rev-vdW-DF2 run on bond scission of adsorbed CF2O that gives CF2* and O* on molybdenum (110) finished: O-C distance in the transition state (breaking bond) = 1.76 Å, magnitude of the transition state's imaginary frequency (rigid slab) = 415 cm-1, net Bader charge on the adsorbate in the transition state = -1.24 e, zero-point correction to the forward barrier = -0.03 eV
B3LYP-D4/C-PCM run on third transition state in the aqueous cleavage of the Si-N bond of Si(OSiH3)3-NHSiH3 (a cluster model of silicon oxynitride) by HF2⁻, 3 further explicit waters, etchant at 1 mol/L, associative path; at this point: Si-N breaks finished: Si-N distance (bond to the leaving group) = 2.440 Å, magnitude of the imaginary frequency = 173 cm-1
transition-state theory on HSE06-D3(BJ)//r2SCAN+rVV10 run on amorphous Al2O3 with 7.2×10¹⁴ OH/cm², reaction O-H* + MoO2Cl2 → O-MoO2Cl* + HCl at a full inhibitor layer of pivalic acid (bound by tBuCOOH + OH* → C5H9O2* + H2O; 3.6 per nm²), at a gas pressure of 10 Pa, in a 1.11 nm² simulation cell (remark: not checked against measurements; a higher saddle may lie on the way; from a constrained structure, not a true saddle; one patch of a glass that a learned potential made; other bonds change too; the slab has a lower form; the true top may be higher; with estimated vibrations) finished: log10 of the net rate per site in s⁻¹, ignoring competing reactions (250 °C) = -24.4, log10 of the net rate per site in s⁻¹, ignoring competing reactions (400 °C) = -19.0, log10 of the net rate per site in s⁻¹, ignoring competing reactions (550 °C) = -15.5
ωB97M-V//ωB97X-D3(BJ) run on gas-phase reaction Ru(C2H5)Cp(CO)2 + B(OH)(OSiH3)2 → Ru(OB(OSiH3)2)Cp(CO)2 + C2H6, second reactant: a molecular model of boron's hydroxyl; surface modeled: silica (remark: not checked against measurements) finished: reaction enthalpy at 298 K = -24.6 kJ/mol, Gibbs energy of reaction at 100 °C and 1 bar = -10.4 kJ/mol, Gibbs energy of reaction at 200 °C and 1 bar = -5.8 kJ/mol, Gibbs energy of reaction at 300 °C and 1 bar = -1.0 kJ/mol, Gibbs energy of reaction at 400 °C and 1 bar = 3.9 kJ/mol
r2SCAN-D4//ωB97X-D3(BJ) run on gas-phase dissociative ionization e⁻ + Rh(MeCp) → Rh⁺ + MeCp + 2 e⁻ (remark: not checked against measurements; an atom's spin-orbit lowering may be too small) finished: thermochemical threshold energy at 0 K = 10.72 eV
r2SCAN-D4//ωB97X-D3(BJ) run on the gas-phase dissociative ionization e⁻ + ZnH(OH) → Zn(OH) + H⁺ + 2 e⁻ (remark: not checked against measurements) finished: thermochemical threshold energy at 0 K = 17.01 eV
rev-vdW-DF2 on r2SCAN+rVV10 geometries run on amorphous Ta2O5, reaction Ta-O + NH3 → Ta-NH2 + H-O of one molecule with one Ta-O bond, at one 2.02 Å bond picked as typical, with the attacked Ta bonded to 6 O, and the leaving O to 2 Ta at an angle of 167° to the bond (remark: the same calculation in r2SCAN+rVV10 missed its lab check on reaction energies; a learned potential made the glass; other bonds change too; the search is unsure in glasses with a metal; the attacked bond doesn't fully break) finished: reaction energy (from the free gas and the empty glass, negative if favourable) = 0.86 eV
optB88-vdW//rev-vdW-DF2 run on MoO2Cl2* + SiH3* → MoO2Cl* + SiH3Cl* step on the (110) surface of Mo3Si with Si termination (remark: this method puts whole depositions too far uphill) finished: reaction energy (each species adsorbed separately) = -0.24 eV
LDA run on t-Hf0.5Zr0.5O2:Y (P42/nmc) with 6.25% Y on the cation sublattice and 1.56% charge-compensating V_O on the O sublattice, fully relaxed, single Hf15Zr15Y2O63 SQS (remark: not checked against measurements) finished: mean optical permittivity = 5.34
transition-state theory on optB88-vdW//r2SCAN+rVV10 run on AlN(0001) with 0.75 ML NH2 + 0.25 ML NH3 on the surface Al atoms, reaction MoCl5 → MoCl4(NH)* + Cl* (in which its Mo-Cl bond parts, with what it took from the surface in brackets), at a gas pressure of 10 Pa, in a 1.00 nm² simulation cell (remark: r2SCAN+rVV10 missed its lab check on sticking probabilities; includes a surface proton's move; other bonds change too; the polar slab has an unscreened field; with estimated vibrations) finished: log10 of the rate constant of the reaction from the adsorbed state in s⁻¹ (250 °C) = 0.4
PBEsol run on tetragonal W2N (I4_1/amd, no. 141), H randomly substituted for N, 9% of N sites, equivalent to 3.1 per 100 total lattice sites finished: shortest distance from H to the nearest H = 2.79 Å, shortest distance from H to the nearest N = 2.88 Å, shortest distance from H to the nearest W = 1.98 Å, shortest distance from N to the nearest N = 2.76 Å, shortest distance from N to the nearest W = 2.08 Å, shortest distance from W to the nearest W = 2.67 Å
RPBE//rev-vdW-DF2 run on SiHOCH3 on Si-terminated NbSi2(10-12) (remark: the same calculation in rev-vdW-DF2 missed its lab check; the surface itself rearranges) finished: formation energy (against CH4(g), H2O(g), SiH4(g) and H2(g)) = 0.36 eV
RPBE on r2SCAN+rVV10 geometries run on one Li atom on free-standing graphene with a six-atom hole (one ring) whose 6 rim atoms each carry one H (remark: not checked against measurements) finished: barrier to pass through the sheet from where it lands = 1.04 eV
LAK on r2SCAN geometries run on In2O3 in the amorphous phase, O atom (bonded to 3 In at 2.07 to 2.22 Å), pristine structure from quench run 3 (remark: such values missed their lab check; a learned potential made the glass) finished: quadrupole coupling C_Q of ¹⁷O = 3.71 MHz
ωB97M-V//PBE0-D3(BJ) run on gas-phase reaction Co(Me-amd)2 → CoH(Me-amd) + CH3NC(CH3)NCH2, Me-amd: N,N'-dimethylacetamidinate (remark: not checked against measurements; a ground state's spin is unsure) finished: reaction enthalpy at 298 K = 261.0 kJ/mol
r2SCAN+rVV10 run on NH2/NH-terminated β-Si3N4(0001) (6.0 NH2/nm², 6.0 NH/nm²), etch step (*N)2(*NH)SiH + H2O(g) → (*N)2(*NH)Si(OH) + H2(g) (H2O replacing H), 1.50 nm² surface cell (remark: this method missed its lab check on barriers) finished: activation barrier (from the adsorbed state) = 2.11 eV, transition-state energy (relative to the separated reactants) = 1.49 eV, reverse barrier (from the adsorbed products) = 2.91 eV